First-principles data

CrTa₂O₅N (Cm) / hybrid DFT (HSE06) / maximum magnitude of the atomic-sphere moment μ(Cr) 2.48 μ_B
HfTiMnCo (F-43m) / DFT (r2SCAN) / formation enthalpy -0.20 eV per atom
zirconium manganese antimonide (Zr₆MnSb₂) (P-62m) / DFT (r2SCAN) / volume dependence of the magnetic moment, ∂ln m/∂ln V 1.60 / incompressibility K 104 GPa
Mg₇Zn₂Ga₂ intermetallic (C2/m) / DFT (r2SCAN) / mean atomic volume 19.5 Å3/atom
SrAu₅Si₂Bi (P4/mmm) / DFT (r2SCAN) / DOS at the Fermi level 0.36 per eV per atom
thallium bismuth zirconium telluride (Tl₃Bi₃ZrTe₈) (R-3m) / r2SCAN+rVV10 / average Tl Bader charge 0.47 e / average Bi Bader charge 0.84 e / average Zr Bader charge 1.84 e / average Te Bader charge -0.72 e
potassium lithium vanadium oxide (KLi₂VO₄) (I-42m) / DFT (r2SCAN) / distance to the convex hull 48 meV/atom / atomisation energy per atom 4.96 eV per atom / density 2.80 g cm⁻³
thulium ruthenium boride (Tm₂RuB₆) (Pbam), 99Ru Mössbauer spectroscopy / DFT (r2SCAN) / δ_IS (Ru, rel. to Ru metal) -0.21 mm/s / quadrupole coupling eQV_zz at the Ru site -0.24 mm/s / V_zz at the Ru nucleus -3.13 ×10²¹ V/m² / η_Q(Ru) 0.09
promethium terbium nitride (PmTb₄N₅) (I4/m) / DFT (r2SCAN) / electron density-of-states effective mass 0.49 m_0 / effective density of states for electrons at T = 300 K 8.7e+18 per cm³ / energy separation between the two lowest conduction bands 1.33 eV / hole mass 0.47 m_0 / hole DOS effective mass 1.2 m_0 / N_V (300 K) 3.2e+19 per cm³
lead gallium uranium chloride (PbGa₂UCl₈) (P2/m) / r2SCAN+rVV10 / conduction-band effective mass along the [101] axis 10 m_0 / electron effective mass at 7° from [10−1] 36 m_0
TiCoPtGa intermetallic (F-43m) / DFT (r2SCAN) / unscreened Drude ħω_p 1.76 eV / lowest plasmon energy 15.06 eV / interband absorption onset energy 0.84 eV / solar absorptance at zero transmittance 50 % / daylight transmittance of a 10 nm film 16 % / mean imaginary dielectric constant ε₂ due to interband transitions at wavelengths of 800 to 2500 nm 12
strontium nickel arsenide (SrNi₅As₃) (Cmcm) / DFT (r2SCAN) / Ni 3d orbital occupancy per atom 8.9 / mean energy of the filled nickel 3d states measured from the Fermi level -2.12 eV / As 4s orbital occupancy per atom 1.7 / mean energy of the filled arsenic 4s states measured from the Fermi level -12.34 eV / As 4p orbital occupancy per atom 4.0 / mean energy of the filled arsenic 4p states measured from the Fermi level -4.69 eV
calcium magnesium zinc germanide (Ca₂Mg₃Zn₃Ge₃) (P-62m) / DFT (r2SCAN) / V_zz at the Ge nucleus -0.97 ×10²¹ V/m² / η_Q(Ge) 0.07 / abs(C_Q) for Ge 4.62 MHz / highest NQR transition frequency for Ge 0.770 MHz
barium bismuth indium oxide (Ba₂BiInO₆) (Fm-3m) / DFT (r2SCAN) / modulus of rigidity (G) 80.1 GPa / Young's modulus of elasticity 200 GPa / negative ratio of transverse to axial strain 0.25 / density 7.61 g cm⁻³ / incompressibility K 131 GPa / universal elastic anisotropy (A_U) 0.02
CsKTi2Br8 (P-1) / r2SCAN+U+rVV10 / mean atomic volume 36.3 Å3/atom
Rb5YbO4 (Pmmn) / DFT (r2SCAN) / net magnetic moment μ 0.00 μB/atom